Computed values

With PBEsol, we obtain for ordered Zr2.5Ti0.5Si2 [No. 83] (remark: without LO-TO splitting) a highest Γ-point phonon frequency of 421 cm-1.

Calculations on Ti2IrNiCu2Al2 [P-4m2] with PBEsol yield a resistivity ρ at 300 K of 62.9 μΩ·cm.

Calculations on ordered Zn0.5Hg0.5TiO3 [No. 146] with PBEsol yield an enthalpy of formation of -2.20 eV per atom.

Calculations on In3N2As [P3m1] with PBEsol yield a DOS within ~0.2 eV of E_F of 0.162 states/eV per atom.

Calculations on ordered Mg0.5Zn0.5Se [No. 156] (-3% uniaxial strain along [0001]) with r2SCAN yield a lattice parameter a of 4.136 Å, a lattice parameter c of 6.521 Å, a density of 4.257 g/cm^3, an average nearest-neighbour interatomic distance of 2.473 Å, a shortest bond length from Zn to its first coordination sphere of 2.437 Å and a distance from Zn to its farthest first-shell neighbor of 2.495 Å.

With r2SCAN, we obtain for ordered Li0.5Na0.5NbS3 [No. 25] (remark: doubtful) a harmonic mean of the directional hole effective masses of 1.773 m₀.

With PBEsol, we obtain for Pd3AlGa2O6 [No. 12] a polycrystalline longitudinal elastic wave velocity v_l of 6.425 km/s, a transverse wave speed c_T in a polycrystalline solid of 3.372 km/s and an elastic Debye temperature θ_D of 506.3 K.

With PBEsol, we obtain for Cu2AlBS4 [No. 82] (+0.8% biaxial strain in the (001) plane) a frequency of the lowest Γ-point optical mode (negative values denote imaginary frequencies) of 88.07 cm-1.

With DD-r²SCANH, we obtain for MgZn3Se3Te [P3m1] a calculated direct gap E_g,dir of 1.965 eV.

With r2SCAN, we obtain for NiFBr [No. 11] a magnetic moment of 0.67 Bohr magnetons per atom.

Calculations on NbV5Sn2 [No. 115] with PBEsol yield a frequency of the lowest Γ-point optical mode (negative values denote imaginary frequencies) of 90.43 cm-1.

With PBEsol, we obtain for NbRuRhPt [No. 47] a frequency of the lowest Γ-point optical mode (negative values denote imaginary frequencies) of 130.0 cm-1, a λ_ep of 0.254 and an electron mean free path (EMFP) at 300 K of 12.71 nm.